DFT results

Q: What does AMSET without the carriers' screening of phonons (r²SCAN's bands fitted to HSE06's, with spin-orbit coupling) give for Cu2MgSnS4 (I-42m)?
A: The share of polar phonons in the pure crystal's scattering of electrons at 600 K is 93 %, the ratio of the best axis's peak power factor with electrons at 600 K by AMSET to the worst axis's at that doping is 1.1, the peak power factor with electrons at 600 K by AMSET along the best axis is 6.3 μW/(cm K²), the conductivity with 10¹⁹ electrons per cm³ at 600 K by AMSET is 135 S/cm and the mobility with 10¹⁹ electrons per cm³ at 600 K by AMSET is 84 cm²/(V s).